DFT results

Q: What does rev-vdW-DF2 give for MoO2Br2* + Si* → MoO2Br* + SiBr* at the Si-terminated (112) facet of tetragonal MoSi2 with 16.9 Si per nm² already preadsorbed (simulation cell of 1.24 nm² in the surface plane) (remark: the layer has a lower arrangement that the search missed; the surface itself rearranges)?
A: The Mo–Br distance in the transition state, breaking bond is 3.19 angstrom, the dTS(Br-Si), forming bond is 2.42 angstrom, the abs(ν_imag) at the TS, rigid slab is 43 cm-1, the q_Bader(ads) at the TS is -1.79 e and the ΔE_ZPE‡ for the forward reaction is 0.00 eV.